DFT results

Crystal	Space group	Case	Method	Result
Nb₂W₇	P3̄m1	-	PET-OMat-S (machine-learned potential)	G_Hill 110.6 GPa; Young's modulus E in the Hill approximation 291.7 GPa; second-order elastic constant C11 409.8 GPa; second-order elastic constant C12 190.7 GPa; second-order elastic constant C13 201.5 GPa; second-order elastic constant C33 398.3 GPa
Hf₂ZrSnS₈	P1	pressurized to 0.5 GPa	rev-vdW-DF2	volume per atom 22.2 Å3/atom